- zinc blende Sn0.5Ge0.5: DFT (r2SCAN) Poisson's ratio νH in the Hill approximation 0.230, calculated Vickers hardness (empirical relation) 5.461 GPa, polycrystalline longitudinal elastic wave velocity vl 4.323 km/s, polycrystalline shear wave velocity 2.559 km/s, Debye temperature derived from elastic moduli 275.4 K
- In2Mg2O5 [P-3m1]: TM conduction-band effective mass 0.26 m_0
- kesterite-type copper zinc tin selenide, -3% uniaxial strain along [100]: DFT-PBEsol E_strained − E_unstrained 2.672 meV per atom, uniaxial stress (tension positive) -1.201 GPa
- Cu3AsS3Se [Cm], -2.25% biaxial strain in the (010) plane, other dimensions held: hybrid DFT (HSE06) (remark: doubtful) calculated lowest direct band-gap energy E_dir 0.832 eV